Calculated properties

HSEsol+SOC predicts that the (101) surface of NbPt3Al2 (space group P4/mmm) (10.9 Å film) (remark: doubtful: it includes the strain energy of another functional's geometry) has a surface energy σ of 2.31 J m-2. r²SCAN predicts that a (11-20)-oriented surface of Sc2NS (space group P63/mmc) (6.6 Å thick film) has a WF of 2.84 eV. r²SCAN gives a (100)-oriented surface of BaPd2P4 (space group I4/mmm) (10.2 Å thick film) a surface energy σ of 0.58 J m-2. r²SCAN predicts that a neutral Pt-on-Co antisite in FeCoPt2 (space group Cm) (36-atom cell) (remark: doubtful: this method may have relaxed the cell to another structure than the given one) has a density of states N(E) averaged over approximately EF ± 0.4 eV of 0.585 states/eV per atom, a near-EF spin polarization of -50.12 %, a cell spin magnetic moment of 51.61 μB and a maximum local spin moment of 3.331 μB. HSE06 predicts that a (010)-oriented surface of InAl2B2As5 (space group Cm) (5.6 Å thick film) has a mean nearest-neighbour distance of 2.230 angstrom, a geometric slab thickness excluding atomic radii of 4.626 angstrom and a shortest interatomic distance d_min of 2.019 angstrom. r²SCAN gives a (010)-oriented surface of InGaS2Se (space group Cm) (5.7 Å thick film) a CBM depth below vacuum of 4.05 eV. r²SCAN+rVV10 predicts that Rh substituting for Al (next to 1 N) in Al6C3N2 (space group R-3m) (1 in 24) (remark: doubtful: the moment doesn't fit the electron count, so bands are partly filled on this k-mesh) has a cell spin magnetic moment of 3 μB and a maximum local spin moment of 1.321 μB. HSE12s predicts that a (100)-oriented surface of Ag2SiS3 (space group Cmc21) (17.1 Å thick film) (remark: doubtful: it includes the strain energy of another functional's geometry) has a surface energy σ of 0.13 J m-2. PBEsol+DMFT gives YRhAu2 (space group I-4m2) a long-time d-shell moment in the paramagnet (maximum over sites) of 0.066 μB and an instantaneous d-shell moment (maximum over sites) of 1.155 μB. HISS gives a (001)-oriented surface of wolframite-type FeVO4 (7.1 Å thick film) (remark: not the ground state) a maximum local spin moment of 4.156 μB. LDA gives CaMgSn6 (space group P4/mmm) a density of states N(E) averaged over approximately EF ± 0.4 eV of 0.466 states/eV per atom. N12 gives the point defect Pt_Fe in Sc3FeC3 (space group Cmcm) (site fraction 1/4) (remark: doubtful: it includes the strain energy of another functional's geometry) a substitution energy E_sub of 0.29 eV. TM predicts that the (010) surface of Ga2O3 (space group Pbcn) (5.0 Å film) has a VBM depth below vacuum of 6.52 eV. r²SCAN predicts that Mg4La2IrRh (space group Amm2) has a density of states N(E) averaged over approximately EF ± 0.4 eV of 0.618 states/eV per atom. HSE06 gives AuCoO2 (space group R-3m) a calculated largest energy gap near the Fermi level of 1.429 eV and a calculated HOMO-LUMO gap of 1.429 eV. r²SCAN gives Hg2Zn4S2TeSe3 (space group Cm) (remark: doubtful: it includes the strain energy of another functional's geometry) an enthalpy of formation of -0.59 eV per atom.